Computed values

(101)-oriented α-cristobalite SiO₂ with a single-silanol surface concentration of 4.9 × 10¹⁴ cm⁻², Cl atom (in Cl3HfOZn; bonded to Hf; one of 3 alike) of the adsorbed product of the step Zn-O-H* + HfCl4 → Zn-O-HfCl3* + HCl (earlier: ZnMe2 binds at O-H and loses Me as CH4, then H2O replaces the grafted group's Me with OH, releasing CH4), 0.61 nm⁻² coverage by PBEsol ΔSCF on r²SCAN+rVV10 geometries (remark: not checked against measurements; the product may have lower forms) => Cl 2p3/2 BE shift (reference: Cl attached to Hf in HfCl₄ vapor) -1.09 eV
a-Al₂O₃ (7.2 OH/nm²), Cl atom (in Cl2Si; bonded to Si; one of 2 alike) of reacted SiCl2 (turned into Cl2HOSi (with OH from the slab, on Al)), 0.90 nm⁻² coverage by HSE06 ΔSCF on r²SCAN+rVV10 geometries (remark: not checked against measurements; one small patch, and a learned potential made the glass; the surface is metastable, as it has a lower form; other products may be lower) => Cl 2p3/2 BE shift (reference: Cl attached to Si in SiCl₂ vapor) -1.87 eV
Mo(110)-(2×1)-O (θ = 1/2, 3-fold hollow sites), Cl atom (bonded to Ta; Cl-Ta 2.26 Å; one of 2 alike) of intact adsorbed TaCl5, 0.89 nm⁻² coverage by PBEsol ΔSCF on r²SCAN+rVV10 geometries (remark: not checked against measurements; at best metastable, as a reacted form is lower) => Cl 2p3/2 binding energy shift relative to Cl bonded to Ta in gas-phase TaCl₅ (2.32 Å from its heavy neighbor), with the adsorbate-free surface's work function added -1.49 eV
aminated monoclinic HfO₂(001) (bridging NH₂: 3.8 nm⁻², bridging OH: 3.8 nm⁻²), Cl atom (bonded to Hf of the surface; accepting an H bond from N, accepting an H bond from O) of reacted SiMe3Cl (split into C3H9Si (on N) and Cl (on Hf)), 0.95 nm⁻² coverage by PBEsol ΔSCF on r²SCAN+rVV10 geometries (remark: not checked against measurements; the surface is metastable, as it has a lower form; other products may be lower) => Cl 2p3/2 XPS chemical shift from Cl bound to Si in gas-phase chlorotrimethylsilane (TMSCl) -3.12 eV
bare Ru(0001), Cl atom (bonded to 3 Ru of the surface; one of 3 alike) of reacted PCl3 (split into P (on Ru) and 3 × Cl (on Ru)), coverage 0.99 per nm² by RPBE ΔSCF on r²SCAN+rVV10 geometries (remark: not checked against measurements; other products may be lower) => BE(Cl 2p3/2) + Φ(adsorbate-free surface) − BE(Cl 2p3/2, Cl bonded to P in PCl₃ gas) -2.55 eV